- V_O near the m-HfO2(001)/a-SiO2 interface, site 0.7 Å inside monoclinic HfO2, counted from interface 1, coordinated to 2 Hf: r2SCAN meta-GGA (remark: one site in one model; the same calculation in HSE06 missed its lab check) transition level above valence band of monoclinic HfO2 (+2/+1) 3.13 eV, transition level above valence band of monoclinic HfO2 (+1/0) 3.80 eV